compound  case  method  remark  binding energy of occupied level 15 (counted from the highest, with levels of like energy grouped) [eV]  binding energy of occupied level 16 (counted from the highest, with levels of like energy grouped) [eV]  binding energy of occupied level 17 (counted from the highest, with levels of like energy grouped) [eV]
gaseous BMe2(NSi2H6)  name: (disilylamino)dimethylborane  G0W0@ωB97X-D3(BJ)//ωB97X-D3(BJ)  not checked against measurements  22.2  22.9  26.2